Relaxed structures from a DFT study of interstitial V at the 30° Shockley partial in Si (Fd-3m)

They can include metastable forms and reference structures, such as a clean host or a free molecule. Learned potentials proposed many of the starting structures, and made any amorphous part.

The defect in the dipole's cell (Si576V, charge -1, net moment 2 μB), relaxed in r2SCAN:
577
Lattice="20.5541 -18.8822 0.9265 19.5229 18.8822 -0.7957 0 0 15.3992" pbc="T T T"
Si 11.992 9.032 -0.322
Si 27.564 9.825 -0.266
Si 16.497 5.889 -0.158
Si 25.376 6.673 -0.176
Si 25.359 9.021 -0.187
Si 14.231 9.817 -0.212
Si 14.256 12.186 -0.196
Si 16.549 3.533 -0.089
Si 23.217 3.532 -0.069
Si 23.166 5.885 -0.128
Si 18.722 6.67 -0.129
Si 18.705 9.026 -0.146
Si 20.928 9.809 -0.14
Si 20.939 12.165 -0.113
Si 16.501 12.956 -0.125
Si 23.159 12.951 -0.137
Si 16.562 15.315 -0.056
Si 23.197 15.307 -0.072
Si 21.011 2.742 -0.048
Si 18.806 16.109 -0.025
Si 12.382 -0.411 0.142
Si 18.913 -0.397 0.08
Si 14.553 0.39 0.069
Si 21.117 0.389 0.061
Si 12.425 -2.778 0.267
Si 25.75 -2.744 0.259
Si 28.088 -6.659 0.404
Si 10.289 -6.035 0.434
Si 10.287 -3.726 0.436
Si 30.324 -5.838 0.508
Si 30.331 -3.451 0.452
Si 8.048 -6.725 0.552
Si 5.88 -2.77 0.667
Si 32.594 -2.698 0.808
Si 5.96 -0.39 0.841
Si 3.798 0.412 0.93
Si 39.574 -0.407 1.062
Si 37.389 0.397 1.11
Si 32.813 -0.346 1.203
Si 4.069 2.767 1.158
Si 6.337 3.532 1.241
Si 6.38 5.897 1.318
Si 33.113 3.602 1.418
Si 33.132 5.942 1.474
Si 8.629 6.651 1.517
Si 28.678 6.755 1.641
Si 28.677 9.084 1.647
Si 10.877 9.842 1.578
Si 9.19 -0.623 1.716
Si 10.952 2.696 1.678
Si 30.897 2.893 1.662
Si 13.135 5.881 1.677
Si 26.492 5.906 1.744
Si 15.356 9.032 1.725
Si 24.25 9.803 1.747
Si 13.175 3.518 1.76
Si 26.531 3.553 1.8
Si 19.837 5.884 1.806
Si 15.366 6.67 1.751
Si 22.054 6.667 1.797
Si 22.034 9.02 1.783
Si 17.589 9.81 1.775
Si 17.609 12.169 1.801
Si 24.253 12.151 1.771
Si 19.839 12.954 1.821
Si 28.822 -0.374 1.945
Si 17.675 2.746 1.86
Si 24.334 2.751 1.86
Si 19.891 3.529 1.866
Si 19.893 15.31 1.89
Si 22.119 16.108 1.877
Si 15.597 -0.399 2.042
Si 22.247 -0.4 1.99
Si 11.249 0.37 2.038
Si 17.801 0.393 2.003
Si 24.44 0.397 1.964
Si 17.975 -16.116 2.091
Si 20.197 -15.318 2.074
Si 20.243 -12.961 2.148
Si 20.177 -3.536 2.116
Si 15.728 -2.752 2.131
Si 22.393 -2.752 2.123
Si 15.82 -12.158 2.2
Si 22.473 -12.176 2.167
Si 15.822 -9.809 2.229
Si 22.489 -9.817 2.197
Si 18.038 -9.026 2.192
Si 24.721 -9.038 2.245
Si 18.016 -6.674 2.182
Si 24.71 -6.677 2.225
Si 13.573 -5.903 2.244
Si 20.233 -5.89 2.173
Si 13.53 -3.551 2.194
Si 26.9 -3.524 2.221
Si 30.886 0.624 2.231
Si 26.941 -5.886 2.302
Si 9.172 -2.882 2.327
Si 29.124 -2.701 2.302
Si 29.202 -9.849 2.401
Si 11.385 -9.059 2.35
Si 11.377 -6.722 2.372
Si 31.451 -6.659 2.462
Si 6.941 -5.953 2.497
Si 6.963 -3.614 2.543
Si 33.699 -5.897 2.646
Si 33.745 -3.531 2.71
Si 7.259 0.366 2.695
Si 36.017 -2.771 2.802
Si 2.741 -0.406 2.85
Si 0.56 0.401 2.896
Si 36.297 -0.416 3.014
Si 34.125 0.38 3.064
Si 7.481 2.707 3.15
Si 34.197 2.759 3.293
Si 32.026 6.716 3.419
Si 9.751 3.435 3.535
Si 9.754 5.826 3.475
Si 11.993 9.029 3.529
Si 29.792 3.721 3.563
Si 29.784 6.031 3.554
Si 11.989 6.65 3.576
Si 14.231 9.813 3.638
Si 27.571 9.832 3.594
Si 14.317 2.738 3.727
Si 27.65 2.773 3.717
Si 16.491 5.887 3.695
Si 23.171 5.889 3.723
Si 18.717 6.668 3.723
Si 25.38 6.682 3.674
Si 18.703 9.026 3.705
Si 25.362 9.032 3.665
Si 20.928 9.81 3.711
Si 14.256 12.18 3.654
Si 20.944 12.168 3.737
Si 16.498 12.953 3.727
Si 23.167 12.953 3.713
Si 27.695 0.405 3.847
Si 21.016 2.745 3.802
Si 16.541 3.529 3.765
Si 23.222 3.536 3.78
Si 16.557 15.312 3.798
Si 23.217 15.311 3.776
Si 18.796 16.107 3.827
Si 18.943 -0.395 3.924
Si 25.52 -0.395 3.916
Si 21.141 0.392 3.907
Si 21.287 -16.113 3.99
Si 16.883 -15.316 4.035
Si 23.526 -15.318 4.018
Si 19.056 -2.749 4.031
Si 12.23 -0.427 4.048
Si 14.442 0.388 3.95
Si 16.918 -12.959 4.106
Si 23.581 -12.959 4.094
Si 19.138 -12.172 4.082
Si 19.147 -9.815 4.114
Si 21.371 -9.032 4.119
Si 21.352 -6.676 4.106
Si 16.904 -5.892 4.108
Si 23.578 -5.896 4.134
Si 16.849 -3.539 4.055
Si 23.525 -3.54 4.069
Si 12.419 -2.772 4.125
Si 25.744 -2.742 4.109
Si 25.822 -12.185 4.161
Si 12.509 -9.834 4.243
Si 25.847 -9.818 4.184
Si 14.713 -9.029 4.163
Si 14.694 -6.68 4.157
Si 28.086 -9.036 4.299
Si 28.093 -6.657 4.251
Si 10.245 -5.91 4.293
Si 30.331 -5.837 4.348
Si 10.228 -3.55 4.301
Si 30.342 -3.448 4.285
Si 8.041 -6.709 4.411
Si 5.921 -2.791 4.513
Si 32.632 -2.735 4.634
Si 6.139 -0.429 4.636
Si 3.933 0.393 4.744
Si 30.933 0.617 4.705
Si 39.526 -0.408 4.93
Si 32.996 -0.401 4.961
Si 37.345 0.397 4.978
Si 4.088 2.758 5
Si 6.351 3.522 5.076
Si 33.132 3.61 5.243
Si 6.388 5.89 5.16
Si 33.14 5.948 5.318
Si 30.931 2.863 5.392
Si 8.634 6.649 5.362
Si 10.876 9.844 5.426
Si 10.924 2.682 5.544
Si 13.125 5.871 5.531
Si 28.687 6.735 5.507
Si 28.683 9.069 5.505
Si 13.159 3.504 5.615
Si 26.534 3.552 5.637
Si 26.493 5.905 5.593
Si 15.358 6.665 5.604
Si 22.055 6.669 5.646
Si 15.353 9.028 5.577
Si 22.033 9.021 5.633
Si 17.587 9.808 5.626
Si 24.248 9.802 5.6
Si 24.248 12.15 5.628
Si 28.987 -0.348 5.701
Si 17.681 2.748 5.708
Si 24.337 2.75 5.71
Si 19.896 3.531 5.716
Si 19.839 5.885 5.655
Si 17.609 12.168 5.651
Si 19.839 12.955 5.67
Si 19.896 15.313 5.737
Si 22.124 16.11 5.72
Si 15.628 -0.4 5.85
Si 17.821 0.395 5.829
Si 24.433 0.396 5.832
Si 17.963 -16.116 5.942
Si 20.189 -15.316 5.927
Si 22.24 -0.4 5.854
Si 20.24 -12.959 5.999
Si 15.826 -12.155 6.045
Si 22.469 -12.171 6.019
Si 22.49 -9.812 6.048
Si 18.04 -9.025 6.044
Si 18.016 -6.673 6.035
Si 20.232 -5.89 6.025
Si 13.536 -3.555 6.043
Si 20.175 -3.536 5.968
Si 15.732 -2.754 5.973
Si 22.391 -2.752 5.974
Si 11.095 0.351 5.989
Si 15.824 -9.807 6.078
Si 24.724 -9.031 6.096
Si 24.718 -6.668 6.073
Si 13.577 -5.908 6.086
Si 26.952 -5.875 6.148
Si 26.92 -3.506 6.064
Si 29.155 -2.682 6.136
Si 29.203 -9.851 6.249
Si 11.387 -9.066 6.172
Si 11.38 -6.729 6.172
Si 31.446 -6.657 6.312
Si 9.146 -2.871 6.307
Si 6.934 -5.953 6.36
Si 6.945 -3.617 6.427
Si 33.698 -5.91 6.498
Si 33.746 -3.549 6.565
Si 7.099 0.396 6.65
Si 36.007 -2.771 6.656
Si 2.78 -0.402 6.654
Si 0.585 0.399 6.716
Si 36.229 -0.41 6.881
Si 34.052 0.421 6.911
Si 9.148 -0.619 6.962
Si 7.453 2.727 7.02
Si 34.174 2.778 7.145
Si 9.747 5.833 7.329
Si 32.027 6.717 7.264
Si 9.736 3.445 7.392
Si 29.837 3.569 7.389
Si 29.822 5.921 7.382
Si 11.984 6.654 7.427
Si 11.991 9.033 7.379
Si 27.568 9.822 7.441
Si 16.495 5.892 7.544
Si 25.379 6.675 7.523
Si 25.36 9.023 7.514
Si 14.231 9.815 7.491
Si 14.256 12.182 7.51
Si 27.829 0.426 7.635
Si 14.329 2.737 7.573
Si 27.654 2.771 7.552
Si 16.547 3.535 7.613
Si 23.226 3.536 7.63
Si 23.169 5.887 7.573
Si 18.72 6.671 7.573
Si 18.703 9.027 7.556
Si 20.926 9.811 7.562
Si 20.937 12.167 7.589
Si 16.499 12.957 7.577
Si 23.157 12.952 7.565
Si 23.195 15.308 7.631
Si 25.622 -0.392 7.725
Si 21.018 2.743 7.653
Si 16.557 15.316 7.65
Si 18.801 16.11 7.676
Si 21.29 -16.114 7.834
Si 12.381 -0.411 7.843
Si 18.913 -0.397 7.782
Si 14.551 0.39 7.771
Si 21.117 0.389 7.761
Si 16.872 -15.317 7.888
Si 23.531 -15.322 7.859
Si 23.583 -12.963 7.938
Si 19.135 -12.173 7.933
Si 16.842 -3.537 7.907
Si 23.533 -3.534 7.914
Si 19.049 -2.75 7.881
Si 16.913 -12.96 7.956
Si 25.826 -12.192 8.005
Si 19.148 -9.816 7.964
Si 25.848 -9.822 8.031
Si 14.708 -9.033 8.013
Si 21.372 -9.031 7.97
Si 14.685 -6.683 8.009
Si 21.357 -6.674 7.955
Si 16.895 -5.891 7.959
Si 23.584 -5.891 7.982
Si 12.425 -2.778 7.968
Si 25.758 -2.741 7.951
Si 12.494 -9.819 8.092
Si 28.086 -9.038 8.147
Si 28.091 -6.658 8.101
Si 10.289 -6.034 8.135
Si 10.287 -3.725 8.136
Si 30.329 -3.442 8.139
Si 30.327 -5.834 8.201
Si 8.05 -6.727 8.258
Si 5.878 -2.768 8.37
Si 32.621 -2.763 8.489
Si 5.958 -0.388 8.545
Si 3.795 0.412 8.634
Si 32.983 -0.435 8.8
Si 39.547 -0.404 8.765
Si 37.35 0.395 8.818
Si 4.068 2.767 8.859
Si 6.336 3.532 8.941
Si 6.379 5.897 9.018
Si 33.111 3.586 9.117
Si 33.129 5.931 9.164
Si 8.628 6.652 9.217
Si 30.908 2.823 9.323
Si 28.699 6.707 9.315
Si 28.692 9.051 9.339
Si 10.875 9.846 9.278
Si 9.19 -0.623 9.417
Si 10.951 2.696 9.378
Si 13.134 5.882 9.377
Si 26.5 5.898 9.438
Si 15.354 9.034 9.43
Si 24.251 9.802 9.448
Si 13.174 3.519 9.46
Si 26.559 3.548 9.486
Si 19.838 5.883 9.506
Si 15.364 6.672 9.454
Si 22.055 6.668 9.497
Si 22.034 9.02 9.483
Si 17.587 9.813 9.477
Si 17.605 12.172 9.504
Si 24.253 12.151 9.472
Si 19.835 12.956 9.522
Si 28.879 -0.393 9.6
Si 24.47 0.399 9.63
Si 31.037 0.502 9.552
Si 17.677 2.745 9.559
Si 24.356 2.753 9.555
Si 19.893 3.529 9.565
Si 19.888 15.313 9.593
Si 22.114 16.109 9.578
Si 15.597 -0.4 9.742
Si 22.267 -0.401 9.677
Si 11.249 0.37 9.739
Si 17.801 0.393 9.704
Si 17.962 -16.117 9.79
Si 20.189 -15.32 9.774
Si 20.239 -12.963 9.848
Si 20.178 -3.536 9.814
Si 15.728 -2.754 9.831
Si 22.395 -2.753 9.819
Si 15.818 -12.166 9.897
Si 22.47 -12.178 9.866
Si 15.82 -9.815 9.927
Si 22.488 -9.818 9.897
Si 18.037 -9.029 9.891
Si 24.721 -9.039 9.945
Si 18.016 -6.675 9.88
Si 24.711 -6.676 9.923
Si 13.573 -5.906 9.943
Si 20.234 -5.891 9.872
Si 13.53 -3.553 9.894
Si 26.904 -3.524 9.913
Si 11.389 -9.066 10.046
Si 26.943 -5.887 10
Si 9.172 -2.882 10.027
Si 29.133 -2.711 10.008
Si 29.201 -9.848 10.101
Si 11.377 -6.727 10.071
Si 31.446 -6.653 10.164
Si 6.941 -5.952 10.198
Si 6.963 -3.614 10.244
Si 33.696 -5.901 10.355
Si 33.74 -3.535 10.433
Si 7.26 0.368 10.395
Si 36.007 -2.765 10.508
Si 2.727 -0.405 10.551
Si 0.539 0.401 10.599
Si 36.242 -0.405 10.734
Si 34.05 0.397 10.781
Si 7.481 2.708 10.85
Si 34.183 2.763 11
Si 32.046 6.712 11.117
Si 9.751 3.436 11.235
Si 9.754 5.828 11.175
Si 11.991 9.034 11.23
Si 29.818 3.718 11.286
Si 29.805 6.028 11.258
Si 11.988 6.653 11.275
Si 14.229 9.819 11.343
Si 27.578 9.816 11.282
V 29.866 1.295 11.448
Si 14.317 2.737 11.426
Si 27.631 2.765 11.422
Si 16.491 5.886 11.394
Si 23.176 5.886 11.419
Si 18.717 6.668 11.422
Si 25.387 6.675 11.37
Si 18.703 9.026 11.404
Si 25.366 9.025 11.362
Si 20.927 9.81 11.41
Si 14.25 12.188 11.367
Si 20.944 12.167 11.436
Si 16.493 12.959 11.43
Si 23.167 12.953 11.412
Si 21.023 2.744 11.497
Si 16.542 3.528 11.464
Si 23.231 3.533 11.474
Si 16.548 15.318 11.506
Si 23.217 15.311 11.474
Si 18.789 16.109 11.53
Si 18.952 -0.396 11.618
Si 25.486 -0.425 11.608
Si 27.655 0.344 11.554
Si 14.442 0.388 11.65
Si 21.154 0.391 11.597
Si 21.279 -16.113 11.69
Si 16.874 -15.319 11.739
Si 23.521 -15.319 11.718
Si 19.058 -2.749 11.729
Si 12.23 -0.428 11.747
Si 16.911 -12.962 11.808
Si 23.578 -12.96 11.794
Si 19.133 -12.175 11.782
Si 19.144 -9.818 11.813
Si 21.368 -9.036 11.818
Si 21.35 -6.679 11.805
Si 16.905 -5.893 11.807
Si 23.576 -5.902 11.833
Si 16.851 -3.54 11.754
Si 23.519 -3.547 11.766
Si 12.419 -2.774 11.824
Si 25.744 -2.765 11.808
Si 25.82 -12.185 11.86
Si 12.511 -9.835 11.941
Si 25.845 -9.818 11.884
Si 14.716 -9.031 11.863
Si 14.695 -6.681 11.856
Si 28.084 -9.036 11.999
Si 28.089 -6.656 11.953
Si 10.246 -5.914 11.991
Si 10.228 -3.553 11.999
Si 30.335 -3.447 11.996
Si 8.045 -6.721 12.105
Si 30.326 -5.835 12.054
Si 5.92 -2.789 12.211
Si 32.605 -2.713 12.344
Si 6.137 -0.427 12.333
Si 3.93 0.394 12.438
Si 39.5 -0.405 12.634
Si 32.888 -0.369 12.68
Si 37.31 0.399 12.696
Si 4.087 2.758 12.698
Si 6.35 3.522 12.775
Si 6.388 5.891 12.859
Si 33.145 3.61 12.965
Si 33.138 5.948 13.029
Si 8.633 6.651 13.062
Si 10.876 9.848 13.128
Si 10.924 2.682 13.243
Si 30.951 2.892 13.244
Si 13.125 5.871 13.23
Si 28.684 6.724 13.214
Si 28.685 9.062 13.198
Si 13.159 3.504 13.314
Si 26.491 5.895 13.292
Si 15.359 6.664 13.303
Si 22.057 6.666 13.343
Si 15.353 9.027 13.277
Si 22.034 9.018 13.33
Si 17.587 9.808 13.324
Si 24.25 9.799 13.296
Si 24.249 12.147 13.324
Si 17.609 12.168 13.349
Si 17.682 2.746 13.404
Si 24.333 2.749 13.411
Si 19.897 3.529 13.411
Si 26.533 3.541 13.351
Si 19.84 5.883 13.352
Si 19.84 12.955 13.368
Si 19.896 15.312 13.434
Si 22.125 16.11 13.417
Si 15.632 -0.401 13.547
Si 22.241 -0.403 13.55
Si 28.91 -0.368 13.491
Si 17.826 0.394 13.524
Si 24.434 0.399 13.541
Si 17.955 -16.116 13.647
Si 20.183 -15.317 13.628
Si 31.012 0.601 13.642
Si 20.236 -12.96 13.7
Si 22.466 -12.172 13.718
Si 22.488 -9.813 13.748
Si 18.039 -9.026 13.744
Si 18.015 -6.673 13.735
Si 20.232 -5.891 13.724
Si 13.537 -3.556 13.742
Si 20.175 -3.537 13.667
Si 15.734 -2.754 13.672
Si 22.392 -2.756 13.674
Si 11.095 0.35 13.688
Si 15.825 -12.156 13.751
Si 15.824 -9.807 13.78
Si 24.722 -9.033 13.797
Si 24.715 -6.67 13.775
Si 13.578 -5.909 13.785
Si 26.916 -3.508 13.769
Si 29.203 -9.849 13.949
Si 11.389 -9.07 13.871
Si 11.38 -6.732 13.87
Si 26.948 -5.876 13.851
Si 29.155 -2.696 13.857
Si 31.445 -6.651 14.017
Si 9.146 -2.872 14.004
Si 6.936 -5.956 14.052
Si 6.946 -3.62 14.122
Si 33.689 -5.88 14.206
Si 33.726 -3.506 14.281
Si 2.781 -0.402 14.347
Si 7.1 0.397 14.346
Si 36 -2.757 14.364
Si 0.588 0.4 14.407
Si 36.206 -0.399 14.618
Si 9.148 -0.619 14.659
Si 34 0.396 14.672
Si 7.453 2.727 14.719
Si 34.176 2.762 14.863
Si 9.747 5.833 15.028
Si 32.022 6.723 14.975
Si 9.736 3.445 15.091
Si 29.8 3.639 15.146
Si 29.801 5.973 15.123
Si 11.985 6.653 15.126
Si 14.33 2.737 15.271
Si 27.638 2.769 15.276
Si 27.758 0.418 15.379
Si 21.292 -16.114 15.532
Si 25.572 -0.395 15.463
Si 16.868 -15.32 15.597
Si 23.532 -15.322 15.557
Si 23.583 -12.963 15.637
Si 19.133 -12.174 15.634
Si 16.843 -3.537 15.607
Si 23.528 -3.538 15.617
Si 19.05 -2.75 15.581
Si 16.912 -12.963 15.661
Si 25.826 -12.192 15.705
Si 19.147 -9.817 15.664
Si 25.847 -9.823 15.731
Si 14.708 -9.03 15.715
Si 21.371 -9.032 15.67
Si 14.685 -6.681 15.709
Si 21.355 -6.676 15.655
Si 16.896 -5.89 15.659
Si 23.58 -5.894 15.684
Si 12.494 -9.814 15.795
Si 28.085 -9.038 15.848
